Computed values

Formula, Symmetry, Case, Functional, Wavenumber below which vibrational modes carry 50% of the heat current [cm^-1], Wavenumber below which vibrational modes carry 90% of the heat current [cm^-1]
CoMnTeO6, P42nm, at 600 K, r2SCAN+U, 92, 192